First-principles data

Crystal & Case & Method & Remark & Common logarithm of the first-order rate constant (s⁻¹) at 200 °C & Common logarithm of the first-order rate constant (s⁻¹) at 300 °C & Common logarithm of the first-order rate constant (s⁻¹) at 400 °C \\
\hline
outward diffusion of P at the Rh(100) surface & 1.7 P atoms/nm², from its most stable site 2.15 to 4.3 Å deep to that on the surface & RPBE + harmonic transition-state theory on rescaled rev-vdW-DF2 geometries and vibrations & not checked against measurements; a host atom moved far off its site; the saddle leads to a state with a displaced host atom & 9.3 & 9.9 & 10.3 \\